First-principles data

Task: estimate the one-shot HSE06 on r²SCAN+rVV10 orbitals and geometries result for free-standing Al2O3(001) (θ parent phase, C2/m, thickness of 6 cation layers) (indexed on a 11.8 × 2.9 × 5.6 Å cell, 2×1 cell, with 5 H2O taken up on each face per 34 Å² cell) (remark: not checked against measurements; some molecules are loosely bound and turn easily; sensitive to the arrangement of H; the k-mesh can miss a band edge).
Answer: energy from the valence band maximum to the vacuum level (average of both surfaces) 7.29 eV, electron affinity χ (two-surface average) 0.81 eV and calculated band gap (counting any surface states) 6.5 eV

Q: What does one-shot HSE06 on r²SCAN+rVV10 orbitals and geometries give for a slab model of the monoclinic Hf0.5Zr0.5O2 (-101) surface (P21/c, free-standing, 8 cation layers) (Hf and Zr in alternate planes, with 3 HCl taken up on each face per 35 Å² cell) (remark: not checked against measurements; sensitive to the arrangement of H; the k-mesh can miss a band edge)?
A: The energy from the valence band maximum to the vacuum level (average of both surfaces) is 8.56 eV, the electron affinity χ (two-surface average) is 3.71 eV and the calculated band gap (counting any surface states) is 4.8 eV.

Task: estimate the r²SCAN+rVV10 result for a free-standing (111) film of 2 cation layers cut from cubic P-43m ZrO2 (bare) (remark: not checked against measurements; the film left that phase as it relaxed, and what it became depends on the search; the k-mesh can miss a band edge).
Answer: energy from the valence band maximum to the vacuum level (average of both surfaces) 7.16 eV, electron affinity χ (two-surface average) 2.79 eV and calculated band gap (counting any surface states) 4.4 eV

Q: What does r²SCAN+rVV10 give for a slab model of the monoclinic HfO2 (-101) surface (P21/c, free-standing, 8 cation layers) (at +3% biaxial strain, bare) (remark: the same calculation in HSE06 missed its lab check; the k-mesh can miss a band edge)?
A: The bulk-referenced ionization potential (average of the two surfaces) is 6.57 eV.

Task: estimate the one-shot HSE06 on r²SCAN+rVV10 orbitals and geometries result for a freestanding rutile-type SnO2 (P42/mnm) nanosheet with (101) faces and a thickness of 6 cation layers (with 1 × (O added as a peroxide) on each face per 27 Å² cell) (remark: this method missed its lab check; the k-mesh can miss a band edge).
Answer: bulk-referenced ionization potential (average of the two surfaces) 9.52 eV

Q: What does one-shot HSE06 on r²SCAN+rVV10 orbitals and geometries give for a free-standing (100) film of 8 cation layers cut from rock salt (Fm-3m) MgO (2×2 cell, with 1 NH3 taken up on each face per 35 Å² cell) (remark: this method missed its lab check; sensitive to the arrangement of H; the k-mesh can miss a band edge)?
A: The bulk-referenced ionization potential (average of the two surfaces) is 4.74 eV.

Q: What does one-shot HSE06 on r²SCAN+rVV10 orbitals and geometries give for a free-standing (110) film of 4 cation layers cut from rutile (P42/mnm) TiO2 (2×1 cell, with 2 NH3 taken up on each face per 38 Å² cell) (remark: this method missed its lab check; sensitive to the arrangement of H; the k-mesh can miss a band edge)?
A: The bulk-referenced ionization potential (average of the two surfaces) is 5.19 eV.